DFT results

## Ta2WNi (P4/mmm)
MACE-MPA-0 (machine-learned potential) results
heat of formation: -0.1 eV/atom